[r²SCAN] ScK₃F₂Cl₄ (No. 139): formation energy from the elements = -2.61 eV per atom
[rSCAN] In₃PAs₂ (No. 156): formation energy from the elements = -0.37 eV per atom
[PET-OMAD-S (machine-learned potential)] InGaAlP3 (P3m1): formation energy from the elements = -0.36 eV per atom
[PET-OMat-S (machine-learned potential)] ordered Ga₀.₆Al₀.₄As₀.₈Sb₀.₂ (No. 160): formation energy from the elements = -0.33 eV per atom